Calculated properties

crystal	symmetry	case	functional	ΔE (vs. P3m1 phase) [meV atom⁻¹]
6H-SiC	P6_3mc, hexagonal	input structure: variant 2 in space group P63mc	Tersoff (force field)	0.00